DFT results

## Cu2 Ga3 Y1 (P6/mmm)
DFT (r2SCAN) results
plasma frequency ωp: 5.09 eV
root-mean-square Fermi velocity: 7.99 ×10⁵ m/s
product of electrical resistivity ρ and carrier mean free path λ: 15.6 ×10⁻¹⁶ Ω m²
minimum plasma frequency: 4.89 eV
ħω_p (max): 5.19 eV
resistivity scaling figure of merit ρλ for the best axis: 14.9 ×10⁻¹⁶ Ω m²

## B6 Co21 Ge2 (Fm-3m)
DFT (r2SCAN) results
plasma frequency ωp: 2.36 eV
root-mean-square Fermi velocity: 1.69 ×10⁵ m/s
product of electrical resistivity ρ and carrier mean free path λ: 18.2 ×10⁻¹⁶ Ω m²
current spin polarisation P: 47 %

## As7 Ho2 Ni12 (P-6)
DFT (r2SCAN) results
plasma frequency ωp: 1.95 eV
root-mean-square Fermi velocity: 1.92 ×10⁵ m/s
product of electrical resistivity ρ and carrier mean free path λ: 27.9 ×10⁻¹⁶ Ω m²
minimum plasma frequency: 1.29 eV
ħω_p (max): 2.84 eV
resistivity scaling figure of merit ρλ for the best axis: 14.6 ×10⁻¹⁶ Ω m²

## tantalum(IV) oxide (I41/amd)
DFT (r2SCAN) results
plasma frequency ωp: 5.32 eV
root-mean-square Fermi velocity: 7.75 ×10⁵ m/s
product of electrical resistivity ρ and carrier mean free path λ: 13.6 ×10⁻¹⁶ Ω m²
minimum plasma frequency: 2.31 eV
ħω_p (max): 6.30 eV
resistivity scaling figure of merit ρλ for the best axis: 9.75 ×10⁻¹⁶ Ω m²

## Ca2 Ir3 Zr1 (P63/mmc)
DFT (r2SCAN) results
plasma frequency ωp: 3.70 eV
root-mean-square Fermi velocity: 3.50 ×10⁵ m/s
product of electrical resistivity ρ and carrier mean free path λ: 14.4 ×10⁻¹⁶ Ω m²
minimum plasma frequency: 3.65 eV
ħω_p (max): 3.81 eV
resistivity scaling figure of merit ρλ for the best axis: 14.2 ×10⁻¹⁶ Ω m²

## Pd5Pt2Zn (Pbam)
DFT (r2SCAN) results
plasma frequency ωp: 4.36 eV
root-mean-square Fermi velocity: 2.89 ×10⁵ m/s
product of electrical resistivity ρ and carrier mean free path λ: 9.35 ×10⁻¹⁶ Ω m²
minimum plasma frequency: 4.08 eV
ħω_p (max): 4.79 eV
resistivity scaling figure of merit ρλ for the best axis: 8.29 ×10⁻¹⁶ Ω m²

## RhIr5 (P4/mmm)
DFT (r2SCAN) results
plasma frequency ωp: 9.46 eV
root-mean-square Fermi velocity: 7.31 ×10⁵ m/s
product of electrical resistivity ρ and carrier mean free path λ: 4.22 ×10⁻¹⁶ Ω m²
minimum plasma frequency: 8.83 eV
ħω_p (max): 9.76 eV
resistivity scaling figure of merit ρλ for the best axis: 3.96 ×10⁻¹⁶ Ω m²

## Pd2CuSi4 (R-3m)
DFT (r2SCAN) results
plasma frequency ωp: 6.30 eV
root-mean-square Fermi velocity: 8.59 ×10⁵ m/s
product of electrical resistivity ρ and carrier mean free path λ: 11.6 ×10⁻¹⁶ Ω m²
minimum plasma frequency: 5.45 eV
ħω_p (max): 6.69 eV
resistivity scaling figure of merit ρλ for the best axis: 10.5 ×10⁻¹⁶ Ω m²

## Rh1 Sn1 (P63/mmc)
DFT (r2SCAN) results
plasma frequency ωp: 6.13 eV
root-mean-square Fermi velocity: 8.80 ×10⁵ m/s
product of electrical resistivity ρ and carrier mean free path λ: 11.9 ×10⁻¹⁶ Ω m²
minimum plasma frequency: 4.21 eV
ħω_p (max): 6.90 eV
resistivity scaling figure of merit ρλ for the best axis: 9.52 ×10⁻¹⁶ Ω m²

## Ag1 In3 (P4/mmm)
DFT (r2SCAN) results
plasma frequency ωp: 8.48 eV
root-mean-square Fermi velocity: 13.1 ×10⁵ m/s
product of electrical resistivity ρ and carrier mean free path λ: 9.52 ×10⁻¹⁶ Ω m²
minimum plasma frequency: 7.14 eV
ħω_p (max): 9.08 eV
resistivity scaling figure of merit ρλ for the best axis: 8.51 ×10⁻¹⁶ Ω m²

## Sc4 Se3 Si1 (I4/mmm)
DFT (r2SCAN) results
plasma frequency ωp: 4.07 eV
root-mean-square Fermi velocity: 5.61 ×10⁵ m/s
product of electrical resistivity ρ and carrier mean free path λ: 17.3 ×10⁻¹⁶ Ω m²
minimum plasma frequency: 3.07 eV
ħω_p (max): 4.49 eV
resistivity scaling figure of merit ρλ for the best axis: 14.7 ×10⁻¹⁶ Ω m²

## Ag1 Gd1 Mg2 (Fm-3m)
DFT (r2SCAN) results
plasma frequency ωp: 2.81 eV
root-mean-square Fermi velocity: 3.98 ×10⁵ m/s
product of electrical resistivity ρ and carrier mean free path λ: 27.4 ×10⁻¹⁶ Ω m²